Calculations on the (100) surface of TlSbF6 (C2/m) (7.6 Å film) with HSE12s yield a calculated minimum direct energy gap of 5.961 eV.
Calculations on a (100) slab of AgCu2PSe4 (I-42m, #121) (8.6 Å slab) with LDA yield a calculated minimum direct energy gap of 0.867 eV.
With HISS+SOC, we obtain for a (010) slab of strontium metavanadate (C2/m, #12) (5.4 Å slab) a calculated minimum direct energy gap of 4.423 eV.
Calculations on a (100) slab of zinc metasilicate (Pnma, #62) (9.8 Å slab) with HSE06 yield a calculated minimum direct energy gap of 4.345 eV.